Task: estimate the RPBE on r2SCAN geometries result for a tungsten atom occupying a hafnium lattice site in cubic C1 Hf1 (space group Fm$\bar{3}$m, No. 225) (remark: not checked against measurements).
Answer: W impurity formation energy, referenced to bulk W and bulk Hf 1.82 eV

Task: estimate the PBEsol on rescaled r2SCAN geometries result for the bromine interstitial in orthorhombic Ir1 Si1 (space group Pnma, No. 62) (Br on the Si site with the host atom pushed off it, p(HBr) = p(H$_2$) = 1 bar, assuming no compound formation) (remark: not checked against measurements; the lowest interstitial has a host atom off its site, which may take a high barrier to reach; the small cell strains the interstitial, raising its energy).
Answer: log₁₀ c$_{eq}$ (dissolved Br atoms per host atom, T = 100 °C) -87.8, log₁₀ c$_{eq}$ (dissolved Br atoms per host atom, T = 400 °C) -50.9 and log₁₀ c$_{eq}$ (dissolved Br atoms per host atom, T = 800 °C) -33.7

Task: estimate the RPBE on r2SCAN geometries result for substitutional niobium on an ruthenium site in a-Ru$_{72}$B$_{28}$ (site-averaged) (remark: not checked against measurements; a learned potential made the glass).
Answer: E$_{sub}$ (vs. bulk Nb and bulk Ru) -0.89 eV

Q: What does LAK on r2SCAN geometries give for an O atom (bonded to 2 Ga and 1 Zn; 2.42 Å from the defect) at interstitial H (charge +1; as a hydroxyl; nearest metals Ga at 2.5 Å, Ga at 2.5 Å, Ga at 2.8 Å, Zn at 3.1 Å and Zn at 3.3 Å) in amorphous Ga-Zn-O with Ga:Zn = 5:1 (remark: such values missed their lab check; a learned potential made the glass)?
A: The nuclear quadrupole coupling constant C_Q of ¹⁷O is 5.43 MHz.

Q: What does G0W0 from r2SCAN + r2SCAN relaxation energies give for Pt on Al's site in InAlP2 (space group P-4m2) (remark: spin-orbit coupling matters here, and is left out; less sure for a partly filled d or f shell; not converged with the cell's size; not checked against measurements)?
A: The donor level (+1/0) above E$_v$ is 0.52 eV and the double acceptor level (−1/−2) above E$_v$ is 1.88 eV.

Q: What does r2SCAN give for cadmium diffusion via vacancies in hexagonal B2 Ta1 (space group P6/mmm, No. 191) (substitutional on the Ta site, paired with V_Ta) (remark: this method missed its lab check; the ideal crystal is unstable in this method; a structure wasn't relaxed in its final electronic state)?
A: The diffusion activation energy at constant vacancy concentration is 5.97 eV.

Task: estimate the PBEsol result for the band of the rock of CH3 bonded to N (mixed with the antisymmetric N-C stretch of CH3 bonded to N; the 3rd highest in wavenumber of 3 such; 6 modes per cell) at the reacting site after the step S-H* + Hf(NMe2)4 → S-Hf(NMe2)3* + HNMe2 on fully passivated Ge(100)-2×1 with one SH on each dimer atom along one side of the row and one H on each along the other (cell area 1.3 nm²) (remark: the product may have lower forms).
Answer: intensity-weighted ⟨ν̃_harm⟩ 1040 cm-1

Q: What does HSE06 give for Cl on O's site in cubic Y2O3 (space group Ia-3) (charge -1, spin 1, about C1 symmetry, nucleus: Y with 6 O at 2.27 to 2.33 Å, 3.62 Å from the atom with the most spin) (remark: hardly checked against measurements for such a metal; the orbital term is left out, and may be large; the isotropic part lacks core polarization)?
A: The A$_{iso}$(⁸⁹Y) is -11.8 MHz and the Y-89 axial HFCC b (A∥ = a$_{iso}$ + 2b) is -0.73 MHz.

Task: estimate the r2SCAN+rVV10 result for the reaction Si-CH3 + CH3OH → Si-OCH3 + CH4 of one molecule with one Si-CH3 bond in low-k organosilicate glass (SiCOH) with a 1:1 CH3:Si ratio (Si$_{22}$C$_{22}$O$_{33}$H$_{66}$ supercell) (initial state with the molecule beside one typical 1.86 Å bond, which joins the target Si (neighbors: 2 O, 2 C) to the leaving C (neighbors: 3 H, 1 Si, angles to this bond 110°, 111° and 112°)) (remark: the glass is a bond-switching model).
Answer: Si–C distance for the scissile bond (attacked to departing atom) 1.85 angstrom, Si–O distance (attacked atom to the molecule's O) 3.37 angstrom, distance of the transferred hydrogen atom from the molecule's oxygen atom 0.97 angstrom and d(C_leaving–H_transferred) 3.50 angstrom

Task: estimate the RPBE//rev-vdW-DF2 result for HI* → H* + I* on CH$_3$-precovered Ru(0001) (6.9 CH$_3$/nm²) (surface cell area 1.02 nm²) (remark: the saddle has no imaginary mode on a rigid slab; the clean surface's value is doubtful; the saddle is mainly another motion than the bond's breaking; it binds differently on the clean surface).
Answer: E$_{TS}$(covered) − E$_{TS}$(clean), both relative to the gas phase 0.97 eV

Task: estimate the PBEsol ΔSCF on r2SCAN+rVV10 geometries result for an N atom (in C8H24N4Ta; bonded to 2 C and Ta; one of 2 alike) of the adsorbed product of the step O-H* + Ta(NMe2)5 → O-Ta(NMe2)4* + HNMe2 on hydroxyl-covered monoclinic HfO$_2$(001) with a bridging OH density of 7.6 × 10¹⁴ cm⁻² (adsorbed at a surface density of 0.95 × 10¹⁴ per cm²) (remark: not checked against measurements; the product may have lower forms).
Answer: core-level N 1s binding-energy shift relative to N bonded to 2 C and Ta in gaseous Ta(NMe2)5, a mean over 5 such atoms -0.07 eV

Q: What does DD-PBE0 on HSE06 geometries give for a gallium atom occupying a zirconium lattice site next to a nitrogen atom occupying an oxygen lattice site in monoclinic ZrO$_2$ (space group P2$_1$/c, No. 14) (charge +1, spin 1/2, on the O site with 3 Zr at a mean 2.09 Å, about C1 symmetry, nucleus: Zr with 6 O at 2.03 to 2.30 Å and 1 N at 2.23 Å, 2.23 Å from the atom with the most spin) (remark: this charge is never the stable one; the isotropic part lacks core polarization)?
A: The axial hyperfine parameter b of ⁹¹Zr (defined by A∥ = a + 2b) is 0.48 MHz.

Task: estimate the HISS result for Si on C's site near the interface of nitrided SiO2 on 4H-SiC(11-20) (6.8 Å into the 4H-SiC from interface 2, at a site bonded to 4 Si) (remark: one site in one model; the same calculation in HSE06 missed its lab check).
Answer: position of the +1/0 charge transition level relative to the valence-band maximum of 4H-SiC 0.45 eV

Task: estimate the r2SCAN + one-dimensional multiphonon theory with HSE06 coupling result for the copper interstitial in α-Al$_2$O$_3$ (M$_{tot}$ = 1 μ_B at q = 0, M$_{tot}$ = 0 μ_B at q = -1, metastable state at q = 0) (remark: one charge is never the lowest (negative U); one vibration describes it poorly; from an extrapolated curve; near or past the s-wave limit, so it only shows fast capture; such values missed their lab check badly, and real capture can be far faster).
Answer: direct non-radiative multiphonon capture cross-section for electrons at room temperature, defect initially in charge state 0 1.1e-13 cm²

Task: estimate the r2SCAN with half a core hole result for a random O atom in amorphous indium gallium zinc oxide with an atomic ratio of In:Ga:Zn = 3:1:2 (non-defective) (remark: such values missed their lab check; a learned potential made the glass).
Answer: centroid of the O K-edge X-ray absorption spectrum from 528 to 548 eV, broadened by 1 eV, aligned to the experimental peak of ZnO and averaged over the 5 O sites coordinated by 2 In and 1 Zn 538.59 eV, centroid of the O K-edge X-ray absorption spectrum from 528 to 548 eV, broadened by 1 eV, aligned to the experimental peak of ZnO and averaged over the 4 O sites coordinated by 2 In and 2 Zn 538.44 eV, mean O K-edge centroid energy for O bonded to 3 In (5 sites, 528–548 eV window, 1 eV broadening, calibrated against the experimental ZnO peak) 538.49 eV, centroid of the O K-edge X-ray absorption spectrum from 528 to 548 eV, broadened by 1 eV, aligned to the experimental peak of ZnO and averaged over the 3 O sites coordinated by 3 In and 1 Ga 538.66 eV, centroid of the O K-edge X-ray absorption spectrum from 528 to 548 eV, broadened by 1 eV, aligned to the experimental peak of ZnO and averaged over the 11 O sites coordinated by 3 In and 1 Zn 538.45 eV and centroid of the O K-edge X-ray absorption spectrum between 528 and 548 eV, broadened by 1 eV, aligned to the experimental peak of ZnO and averaged over the 7 sites where O is coordinated by 1 In, 1 Ga and 1 Zn 538.69 eV

Q: What does RPBE//r2SCAN+rVV10 give for the reaction H2O(g) → O(surface) + H2(g) on O/Si$_{0.5}$Ge$_{0.5}$(100)-p(2×2) (buckled dimers) at 1.6 O nm⁻², from the clean surface (1.23 nm² surface cell) (remark: r2SCAN+rVV10 missed its lab check on metals; a rebuilt layer, which a real surface needn't reach; one random arrangement of the alloy)?
A: The mean energy change of the reaction on going from zero to this coverage is -0.82 eV.